B2NP in P-6m2 / GFN1-xTB (tight binding) (remark: doubtful: it relaxed to a cell whose proportions differ from the given one's by over 8%) / shear modulus (Hill average) 18.16 GPa / Young's modulus (Hill average) 51.59 GPa / elastic constant C11 402.7 GPa / elastic constant C12 392.1 GPa / elastic constant C13 12.02 GPa / elastic constant C33 30.93 GPa
Ti2AgIn in P4mm, +1% uniaxial strain along [100] / PET-OMat-S (machine-learned potential) / energy relative to the unstrained cell 0.053 meV/atom / uniaxial stress, positive in tension 0.124 GPa
indium sulfide (InS), atomically thin sheet, on the lattice of InSe / SCAN / electron affinity 4.9 eV
indium scandium oxide (InScO3) in #194 / GGA-PBE / calculated band gap 2.4 eV
CrOCl, sheet / WC / largest spin moment on one atom 2.702 μB
SnSi2O6 in C2 / GGA-PBEsol / formation energy -2.3 eV per atom
Ga6PAs3Sb2 in #156 / GGA-PBEsol / density of states within about 0.4 eV of the Fermi level 0.434 states/eV per atom
potassium antimonide (K3Sb) in #225, at 2 GPa / LDA / hole mass (harmonic mean over directions) 0.795 m_e
TaNb5C6 in P-6, +1% biaxial strain in the (0001) plane / SevenNet-0 (machine-learned potential) / energy relative to the unstrained cell 2.911 meV/atom / mean in-plane stress, positive in tension 3.752 GPa
vanadium aluminum nitride (V3Al2N) in #213, +2% biaxial strain in the (001) plane / r²SCAN / density 4.984 g/cm³ / mean distance to the nearest neighbour 2.199 Å / shortest distance from Al to its first shell of neighbours 2.462 Å / longest distance from Al to its first shell of neighbours 2.872 Å / strain normal to the (001) plane -1.293 %
TiReSe3Te in P3m1, at 6 GPa / r2SCAN+D3(BJ) / volume 20 Å³ per atom
Mg4As2S in #187, P-6m2 order with 50% unlike pairs / PW91 / volume 28 Å³ per atom